r2SCAN on HSE06 geometries gives a nitrogen–germanium defect pair (NO–GeZr) in monoclinic zirconium oxide (charge 0, spin 1/2, on the O site with 3 Zr at a mean 2.09 Å, about C1 symmetry, nucleus: Zr with 6 O at 2.05 to 2.31 Å and 1 N at 2.25 Å, 2.25 Å from the atom with the most spin) (remark: this charge is never the stable one; the isotropic part lacks core polarization; in a test radical the isotropic part was over 25% off the all-electron value) a ⁹¹Zr anisotropic hyperfine coupling constant b (A∥ = a + 2b) of 0.76 MHz.